Simulation summary

At the r²SCAN level, BaFeF5 [P21] shows a formation energy per atom of -3.34 eV atom⁻¹.
At the r2SCAN+U, at 300 K with vibrations level, SrMnCl4 [I4_1/a] shows an atomic volume at room temperature with phonon contributions (r2SCAN+U) of 26.86 Å³/atom.